r²SCAN gives HfTa2Cu (space group P4/mmm) an a of 2.869 Å, a lattice parameter c of 8.441 Å, a density ρ of 14.44 g/cc, a mean nearest-neighbour distance of 2.780 Å and a mean Ta–neighbor distance (13 nearest neighbors) of 2.973 Å.

GGA-PBEsol gives Ra2YMoO6 (space group Fm-3m) an a of 8.415 Å, a density ρ of 8.170 g/cc and a mean nearest-neighbour distance of 2.197 Å.